DFT (r2SCAN) predicts that rhombohedral Cs2RbAmF6 [R-3m, rhombohedral] has an energy above the convex hull of 35 meV/atom, a cohesion energy of 4.30 eV atom⁻¹, a theoretical density of 4.82 g/cm3 and a formation energy per atom including spin-orbit coupling of -3.350 eV atom⁻¹.
DFT (r2SCAN) predicts that monoclinic La2Mn2Si2N [C2/m, monoclinic] has a DOS at the Fermi level of 0.28 per eV per atom.
r2SCAN+U shifted to the HSE06 gap gives FeTi2(PO4)3 [R-3c] a refractive index perpendicular to the c axis at 589 nm of 1.87 and a RI at 589 nm (along c) of 1.55.
DFT (r2SCAN) predicts that orthorhombic La3Ni4In4 [Immm, orthorhombic] has an occupation n_5s per In atom of 1.1, an occupied In 5s band centre relative to EF of -5.86 eV, an occupation n_5p per In atom of 2.2 and an occupied In 5p band centre relative to EF of -2.68 eV.
DFT (r2SCAN) gives LaPd8Cu4 [I4/mmm] a ΔEf of -0.34 eV atom⁻¹.
DFT (r2SCAN) predicts that monoclinic Ca2MgNi2 [C2/c, monoclinic] has a DOS at the Fermi level of 0.45 per eV per atom.
DFT (r2SCAN) predicts that trigonal NiPtBi2 [P-3m1, trigonal] has a bulk modulus K of 109 GPa.
r2SCAN+U shifted to the HSE06 gap gives monoclinic CaNiGe2O6 [C2/c, monoclinic] a direct absorption edge (α = 1 μm⁻¹) of 4.95 eV, a calculated onset–gap separation (E_onset − E_gap) of 0.59 eV, a direct absorption edge (α = 10 μm⁻¹) of 5.56 eV, a direct absorption coefficient at 589 nm of 0.00 per μm and an ideal solar cell efficiency for a 0.5 μm thick absorber with direct absorption only of 0.0 %.
DFT (r2SCAN) predicts that rhombohedral HfZrZn17 [R3m, rhombohedral] has a bare Drude plasma energy of 3.93 eV, a lowest principal unscreened plasma frequency of 3.71 eV, a ħω of the lowest plasmon of 13.26 eV, a solar absorptance αs (opaque) of 41 %, a visible transmittance T_vis at a film thickness of 10 nm of 15 % and a hyperbolic bandwidth of 0.00 eV.
DFT (r2SCAN) gives orthorhombic AgCrTaS4 [Imma, orthorhombic] a shear modulus G of 24.6 GPa, a Young's modulus (Y) of 67.1 GPa, a Poisson's coefficient ν of 0.36, a theoretical density of 5.66 g/cm3, a bulk modulus −V(∂P/∂V) of 82.6 GPa and a Ranganathan–Ostoja-Starzewski anisotropy index of 0.59.
r2SCAN+U predicts that tetragonal K3Cu2CoF9 [P4/mmm, tetragonal] has a mean Bader basin volume V_Bader of K of 17.5 Å3, a mean Bader basin volume V_Bader of Cu of 8.4 Å3, a mean Bader basin volume V_Bader of Co of 9.0 Å3 and a mean Bader basin volume V_Bader of F of 13.3 Å3.
DFT (r2SCAN) predicts that Na2PdO3 [C2/m] has an effective mass of electrons along the crystallographic b axis of 1.3 m_e, an electron effective mass at 13° from [101] of 1.4 m_e and an electron effective mass at 15° from [10−1] of 3.2 m_e.
DFT (r2SCAN) gives orthorhombic Sr6Zn2Bi [Immm, orthorhombic] a P(EF) of -2 %.
r2SCAN+U predicts that monoclinic BaCoF5 [C2/m, monoclinic] has a bulk modulus K of 61 GPa.
DFT (r2SCAN) gives tetragonal Pd9Cu2Au [P4/mmm, tetragonal] a volume of 14.6 Å³/atom.
DFT (r2SCAN) predicts that orthorhombic Tm3Ir3Ga8 [Immm, orthorhombic] has a lightness (L*) of 76, a colour parameter a* of -1, a colour coordinate b* of 2 and a CIELAB chroma of 3.
DFT (r2SCAN) gives tetragonal SrPdCuP2 [I-4m2, tetragonal] a calculated band gap Eg of 0.00 eV.
r2SCAN+rVV10 predicts that tetragonal BaPdAs [I4_1md, tetragonal] has a barium 5d density of states at the Fermi energy per eV per barium atom of 0.28, a palladium 4d density of states at the Fermi energy per eV per palladium atom of 0.43, an arsenic 4s density of states at the Fermi energy per eV per arsenic atom of 0.013 and an arsenic 4p density of states at the Fermi energy per eV per arsenic atom of 0.79.
DFT (r2SCAN) predicts that monoclinic NiRu3As8 [P2/m, monoclinic] has a lightness (L*) of 73, a colour parameter a* of -1, a colour coordinate b* of -1 and a CIELAB chroma of 1.
r2SCAN+U+rVV10 gives TiOCl [Pmmn] a mean Bader basin volume V_Bader of Ti of 8.8 Å3, a mean Bader basin volume V_Bader of O of 13.2 Å3 and a mean Bader basin volume V_Bader of Cl of 29.4 Å3.
r2SCAN shifted to the HSE06 gap gives La3AgSiSe7 [P63] a long-wavelength refractive index of 2.70, an electronic dielectric constant of 7.30, a 589 nm refractive index of 2.94, a zero-frequency electronic birefringence Δn(0) of 0.043, a Δn at 589 nm of 0.062 and a direct absorption edge (α = 1 μm⁻¹) of 2.90 eV.
DFT (r2SCAN) gives Hf6InN [R-3] a distance between the nearest hafnium and nitrogen atoms of 2.23 Å and a distance between the nearest hafnium and indium atoms of 3.10 Å.
r2SCAN+U gives Fe3Sb(PO4)4 [Pm] a ΔEf of -2.10 eV atom⁻¹.
DFT (r2SCAN) gives monoclinic FeHC5O4 [C2/m, monoclinic] an ε2 at 0.5 eV excluding the intraband (Drude) term of 9.8, an ε2 at 0.75 eV excluding the intraband (Drude) term of 1.1, an ε2 at 1 eV excluding the intraband (Drude) term of 2.5, an ε2 at 1.25 eV excluding the intraband (Drude) term of 1.7, an ε2 at 1.5 eV excluding the intraband (Drude) term of 0.89 and an ε2 at 2 eV excluding the intraband (Drude) term of 0.52.
DFT (r2SCAN) predicts that tetragonal Ru2MoSi [P4/mmm, tetragonal] has a calculated band gap Eg of 0.00 eV.
DFT (r2SCAN) gives triclinic Y3CoAg [P-1, triclinic] a plasma frequency of 1.94 eV, a root mean square (RMS) electron velocity on the Fermi surface of 2.10 ×10⁵ m/s, a ρ0 × λ of 29.4 ×10⁻¹⁶ Ω m², a minimum unscreened plasma frequency of 1.58 eV, an ωp,max of 2.36 eV and a product of resistivity and electron mean free path along the most favourable axis of 20.1 ×10⁻¹⁶ Ω m².
DFT (r2SCAN) predicts that trigonal Na6OSe2 [P-3m1, trigonal] has an occupation n_2p per O atom of 5.4, a band center ε_2p − E_VBM of occupied O states of -0.58 eV, an occupation n_4p per Se atom of 5.3 and a band center ε_4p − E_VBM of occupied Se states of -1.13 eV.
DFT (r2SCAN) predicts that monoclinic Rh2GeP [P2_1/c, monoclinic] has a distance between the nearest rhodium and phosphorus atoms of 2.33 Å and a distance between the nearest rhodium and germanium atoms of 2.44 Å.
DFT (r2SCAN) predicts that tetragonal La2Ni4SbP3 [P-4m2, tetragonal] has a plasma frequency of 3.32 eV, a root mean square (RMS) electron velocity on the Fermi surface of 4.15 ×10⁵ m/s, a ρ0 × λ of 20.0 ×10⁻¹⁶ Ω m², a minimum unscreened plasma frequency of 2.63 eV, an ωp,max of 3.62 eV and a product of resistivity and electron mean free path along the most favourable axis of 16.2 ×10⁻¹⁶ Ω m².
DFT (r2SCAN) gives BaLa2YRu [P4/mmm] a mean Bader basin volume V_Bader of Ba of 37.7 Å3, a mean Bader basin volume V_Bader of La of 35.2 Å3, a mean Bader basin volume V_Bader of Y of 34.0 Å3 and a mean Bader basin volume V_Bader of Ru of 39.3 Å3.
DFT (r2SCAN) gives monoclinic Li4CrO5 [C2/c, monoclinic] an energy above the convex hull of 22 meV/atom, a cohesion energy of 4.47 eV atom⁻¹ and a theoretical density of 2.82 g/cm3.
DFT (r2SCAN) predicts that orthorhombic CaAgAu3 [Cmcm, orthorhombic] (remark: elastically unstable) has a theoretical density of 11.7 g/cm3.